First-principles data

crystal  space group  functional  mean polar LO phonon energy [meV]
BiTaO₄  I4₁/a  DFT (r2SCAN)  55
SrYAgTe₂Se  Cmcm  r²SCAN+rVV10 and r²SCAN  21
Ag₂CdSiSe₄  I4̄2m  r²SCAN+rVV10 and r²SCAN  22
ZnBe2S3  Fdd2  DFT (r2SCAN)  61
AlGeP  P3m1  DFT (r2SCAN)  55
CdSeO₃  Pnma  DFT (r2SCAN)  44
Ba2MgO3  C2/c  DFT (r2SCAN)  48
SrSiO₃  Pm3̄m  DFT (r2SCAN)  94
TlTmSe2  R-3m  r²SCAN+rVV10 and r²SCAN  20
C₁₂H₆N₂O₄Pb  Pmn2₁  r²SCAN+rVV10 and r²SCAN  25
cubic K₂Sn₂O₃  -  DFT (r2SCAN)  48
KSb  P2₁/c  r²SCAN+rVV10 and r²SCAN  14
Ba₂MgHfS₅  Cmc2₁  r²SCAN+rVV10 and r²SCAN  28
CdAl4Sb4S  R3m  r²SCAN+rVV10 and r²SCAN  32
CuBSe₂  Pna2₁  DFT (r2SCAN)  46
CdZn₂Se₃  Cc  r²SCAN+rVV10 and r²SCAN  29
Sr₂MgAs₂  Cmc2₁  r²SCAN+rVV10 and r²SCAN  26
CaSc₂S₄  Pnma  DFT (r2SCAN)  43
Ba₃ThSe₇  Imm2  r²SCAN+rVV10 and r²SCAN  21
Cu3MgScSe4  P-43m  DFT (r2SCAN)  29
Tl₂HfSe₃  P2₁/m  r²SCAN+rVV10 and r²SCAN  19
Sr₅N₂Se₂  C2/m  r²SCAN+rVV10 and r²SCAN  34
CaZn2WN4  Pmn21  DFT (r2SCAN)  64
rhombohedral Bi2Te3  R-3m  r²SCAN+rVV10 and r²SCAN  15